Computed values

formula  space group  system  method  remark  surface energy [J/m²]
Ta5Mo4Ni (110)  P4/mmm, #123  film thickness 9.0 Å  MACE-MPA-0 (machine-learned potential)  -  2.59
LaPtAuAl2 (100)  P4/nmm, #129  film thickness 8.7 Å  LDA  doubtful: it includes the strain energy of another functional's geometry  1.38
RbInP  C2/m  (010) surface, 4.2 Å film  optB88-vdW  doubtful: it includes the strain energy of another functional's geometry  0.54
TlHClBr (010)  Cm, #8  film thickness 10.0 Å  PBEsol  -  0.07
La3Pt2In3 (10-10)  P-62m, #189  film thickness 20.2 Å  HSE06  doubtful: it includes the strain energy of another functional's geometry  1.13
CaZn  R-3m  (11-20) surface, 6.5 Å film  HSE06  doubtful: it includes the strain energy of another functional's geometry  0.70
Os2B3 (10-10)  P6_3/mmc, #194  film thickness 5.1 Å  r²SCAN+SOC  doubtful: it includes the strain energy of another functional's geometry  2.73
AlZrTaO6 (100)  P4_2nm, #102  film thickness 9.3 Å  r²SCAN  -  1.34
pyrite-type LiO2 (001)  -  film thickness 4.8 Å  MACE-MPA-0 (machine-learned potential)  -  0.21
AuCu2Zn (110)  Pmm2, #25  film thickness 6.5 Å  vdW-DF-C09  doubtful: it includes the strain energy of another functional's geometry  1.73
CdSn3Te4 (110)  P4/mmm, #123  film thickness 9.3 Å  PBEsol  -  0.27
KGa (001)  Pnma, #62  film thickness 12.7 Å  HSE06  doubtful: it includes the strain energy of another functional's geometry  0.32
La2Sb  Pnma  (001) surface, 15.7 Å film  PBEsol  -  0.93
Zr2BTe (11-20)  P6_3/mmc, #194  film thickness 3.6 Å  PBEsol  -  1.63
ZrTaC2 (010)  Pmmn, #59  film thickness 4.6 Å  optB88-vdW  doubtful: it includes the strain energy of another functional's geometry  2.01
Ag3Cu2Al3  P3m1  (11-20) surface, 7.1 Å film  LDA  doubtful: it includes the strain energy of another functional's geometry  1.36